DFT results

Within WC, Ga2ScLa [No. 123] is found to have a density of states within about 0.2 eV of the Fermi level of 0.633 states/eV per atom, a mean Fermi velocity of 3.601 10⁵ m/s, a Drude plasma energy (mean over directions) of 3.709 eV, a Drude plasma energy (in the basal plane) of 4.054 eV, a Drude plasma energy (along c) of 2.899 eV and a resistivity times mean free path, ρλ (mean over directions) of 17.59 10⁻¹⁶ Ω m².
Within HSE06+D3(BJ), V2MgI6 [No. 12] is found to have a volume of 31 Å³ per atom.
Within BEEF-vdW, CoPd2Al3 [P4/mmm] is found to have a density of states within about 0.4 eV of the Fermi level of 0.410 states/eV per atom, a spin polarisation near the Fermi level of 7.52 % and a largest spin moment on one atom of 0.518 μB.
TbNaO2 [No. 141] was studied in SevenNet-l3i5 (machine-learned potential), where its volume equals 14 Å³ per atom.
Al4GaSb5 [No. 8] was studied in HSE06, where its longitudinal speed of sound in a polycrystal equals 4.734 km/s, its transverse speed of sound in a polycrystal equals 2.729 km/s and its elastic Debye temperature equals 292.7 K.
Within HSE06, Li2SnF6 [P-31m] (on the lattice of Li2PbF6) is found to have a calculated band gap of 7.7 eV.
Within PBEsol, La2InSi2 [Immm] is found to have a density of states within about 0.2 eV of the Fermi level of 0.686 states/eV per atom, a shear modulus (Hill average) of 43.60 GPa, a Young's modulus (Hill average) of 108.8 GPa, a Drude plasma energy (mean over directions) of 3.387 eV, a resistivity times mean free path, ρλ (mean over directions) of 20.34 10⁻¹⁶ Ω m² and a Poisson's ratio (Hill average) of 0.248.
Within TM, Zn3CdSe2Te2 [No. 8] is found to have an electron effective mass of 0.11 electron masses.
Within PET-MAD-S 1.6 (machine-learned potential), SnPb5Se6 [No. 164] is found to have a volume of 29 Å³ per atom.
LiTl2AlCl6 [Fm-3m] was studied in HSE03, where its calculated band gap equals 5.1 eV.
Within r²SCAN, AuNaS2 [No. 47] is found to have a volume of 23 Å³ per atom.
HgZnMg4O6 [No. 12] was studied in PBEsol, where its electron effective mass equals 0.26 electron masses.
Li5PS [No. 123] (uniaxial [001] strain of +1.6%) was studied in PBEsol, where its lowest optical phonon at the zone centre (negative if imaginary) equals 169.9 cm⁻¹, its mean electronic relative permittivity equals 5.815, its long-wavelength refractive index (mean over directions) equals 2.412 and its birefringence (extraordinary less ordinary index) equals 0.000.
TiRu3 [P63/mmc] was studied in vdW-DF3-opt1, where its volume equals 14 Å³ per atom.
Within SCAN, Hg3CdTe4 [No. 25] is found to have a volume of 34 Å³ per atom.
Within HSE06+D3, AlS [P63/mmc] (at 1.5 GPa) is found to have a change in volume of -5.208 %.